Simulation summary

Ac2CeN3 (space group #36) by r2SCAN shifted to the HSE06 gap -> computed excess of the optical onset over the energy gap 0.12 eV, direct optical absorption onset E_onset at 10 μm⁻¹ 1.50 eV, direct optical absorption coefficient α at λ = 589 nm 15 per μm, ideal solar cell efficiency for a 0.5 μm thick absorber with direct absorption only 28.5 %